First-principles data

Crystal, Space group, Method, Result
InAl₂N₃, "Cmc2₁, #36", HSEsol, average volume per atom 11.6 Å^3/atom
Cu₂MgSiSe₄, "Pmn2₁, #31", HSE06, "κL along the highest-κL direction (BTE, HSE06, 300 K) 3.57 W m-1 K-1"